Crystal; Case; Method; Remark; ΔE relative to wurtzite [meV per formula unit]
GaN in the NaCl (B1) structure containing 50% yttrium on the metal sites; zero stress, one Ga24Y24N48 special quasirandom structure (SQS); PBEsol; the same calculation in r2SCAN+rVV10 missed its lab check; 215.2
planar-constrained hexagonal h-AlN with 4.17% of the cations replaced by Be and 4.17% by Hf; zero stress, one Al44Be2Hf2N48 special quasirandom structure (SQS); LDA; not checked against measurements; 163.5
zinc-blende-type Al0.75Sc0.25N alloyed with Ca and Hf at cation fractions of 2.08% and 2.08%, respectively; zero stress, one Al34Sc12HfCaN48 special quasirandom structure (SQS); r²SCAN; not checked against measurements; 114.7
layered hexagonal (held flat) ZnO with Be on 50% of the cation sites; stress-free, one quasi-random Zn24Be24O48 cell; r²SCAN; not checked against measurements; 214.4
layered hexagonal phase of ZnO with a calcium cation fraction of 50%, constrained to stay flat; zero stress, one Zn24Ca24O48 special quasirandom structure (SQS); PBEsol; not checked against measurements; 25.0
Ca-doped Al0.67Sc0.33N in the planar-constrained layered hexagonal phase (6.25% cation substitution, compensating vacancies at 2.08% of N sites); zero stress, one Al29Sc16Ca3N47 special quasirandom structure (SQS); LDA; not checked against measurements; 26.1
zb-GaN:Lu with Lu on 33.3% of cation sites; zero stress, one Ga32Lu16N48 special quasirandom structure (SQS); r²SCAN; not checked against measurements; 62.0
AlN in the NaCl (B1) structure containing 12.5% calcium and 12.5% germanium on the metal sites; zero stress, one Al36Ca6Ge6N48 special quasirandom structure (SQS); r²SCAN+rVV10; this method missed its lab check; 403.0